Crystal, Space group, Case, Theory, Remark, Result
Mo₂Ta₂CN, #119, -, MACE-MPA-0 (machine-learned potential), -, Voigt–Reuss–Hill shear modulus 74.14 GPa; E_VRH 200.2 GPa; second-order elastic constant C11 462.5 GPa; second-order elastic constant C12 172.0 GPa; second-order elastic constant C13 201.1 GPa; second-order elastic constant C33 194.2 GPa
InCuAu₂, #187, -, revPBE, doubtful, average band velocity magnitude at EF 9.055 10⁵ m/s
V2C, P-3m1, -, WC, doubtful, average band velocity magnitude at EF 2.011 10⁵ m/s
Zn₂CaP₂, #164, [0001] axis strained uniaxially by -2%, RPBE+D3, -, mh* (harmonic average over directions) 0.239 m₀; energy relative to the unstrained structure 2.567 meV per atom; uniaxial normal stress (compression negative) -2.049 GPa
Ir2CuAl, P3m1, -, DFT-PBEsol, without LO-TO splitting, highest phonon wavenumber at q = 0 (without LO–TO splitting) 345 cm-1
zircon-type VLuO₄, -, -, DFT-PBEsol, -, Voigt–Reuss–Hill shear modulus 54.85 GPa; E_VRH 146.3 GPa; second-order elastic constant C11 268.3 GPa; second-order elastic constant C12 55.92 GPa; second-order elastic constant C13 92.71 GPa
cubic BiK₃, -, constrained to the K₃Sb lattice, WC, -, me* 0.07 m₀
oldhamite (CaS), -, at 4 GPa, DFT (LDA), -, me* 0.35 m₀